Computed values

elementary step CH3OH* → CH3* + OH* over Mo(110) in the presence of 1.7 preadsorbed C6H6 species per nm², 1.75 nm² cell
functional: r2SCAN+rVV10//rev-vdW-DF2
remark: the same calculation in rev-vdW-DF2 missed its lab check on clean surfaces' barriers; the program warned about an electronic state; the clean surface's cell may differ in width
ETS(covered) − ETS(clean), both relative to the gas phase: -0.08 eV